DFT results

Crystal, Symmetry, Functional, Volume [Å³ per atom]
orthorhombic Al5N4 (aluminum nitride), Cmc21, r2SCAN meta-GGA, 11.3
cubic V4SiS8, F-43m, r2SCAN meta-GGA, 17.7
orthorhombic AgMnVSe4 (silver manganese vanadium selenide), Imma, r2SCAN+rVV10, 21.6
monoclinic Li2MgFeO4 (lithium magnesium iron oxide), P2/c, r2SCAN+U, 8.8
monoclinic LaCr3As3 (lanthanum chromium arsenide), P21/m, r2SCAN+rVV10, 20.1
orthorhombic intermetallic MoCoPt2, Cmcm, r2SCAN meta-GGA, 14.2
rhombohedral Sr3Y2Si3 (strontium yttrium silicide), R-3m, r2SCAN meta-GGA, 36.4
LaHf3As4, P63/mmc, r2SCAN+rVV10, 21.7